We ran PBEsol on grain boundary diffusion of C along the Σ7 (321)[-111] symmetric tilt boundary in fcc Rh (remark: the same calculation in r2SCAN missed its lab check) and found that its C interstitial migration barrier along [-111] is 0.56 eV and its C interstitial migration barrier along [1-45] is 0.94 eV.